Simulation summary

Mo(110)-(2×1) with 0.5 ML of O in threefold hollow sites, surface Mo atom (bonded to O and 10 Mo, and to C of the adsorbate; 1.0 Å below the adsorbate-free surface's top heavy atom) beside reacted InMe3 (split into CH3In (on Mo) and 2 × CH3 (on Mo)), coverage 0.89 per nm² / r²SCAN on r²SCAN+rVV10 geometries (remark: other products may be lower) / Bader charge of Mo (ground state): 0.60 e / Bader charge of Mo (with the core hole, counting its charge): 0.14 e